Computed values

Q: What does rVV10 give for a sheet of Sn2HfSiO6 (R3) (4 layers) (remark: doubtful)?
A: The E_vac − E_CBM is 2.62 eV.

Q: What does DFT-r2SCAN give for P substituting for S (site 5 of 6) in Cd3HgZn2S6 (P3m1) (1 in 18)?
A: The energy of substitution is 2.18 eV.